{"formula": "Ni substituting for Al at the Σ5 (310)[001] symmetric tilt grain boundary in CsCl-type NiAl", "case": "1.29 solute atoms per nm²", "xc": "RPBE", "remark": "not checked against measurements", "segregation energy relative to the equivalent site in bulk NiAl (negative if bound), most stable site [eV]": -0.56}